Computed values

Crystal & Case & Functional & Remark & Share of the named motion in the band [%] \\
\hline
a-SiO$_2$ (4.1 OH/nm²) & band of the antisymmetric Hf-Cl stretch of Cl bonded to Hf (mixed with the torsion of OH bonded to Si; one mode per cell) at the reacting site after the step O-H* + HfCl4 → O-HfCl3* + HCl, cell covering 1.5 square nanometres & r2SCAN+rVV10 & one small patch, and a learned potential made the glass; the product may have lower forms; less sure, as it couples to atoms that were held & 50 \\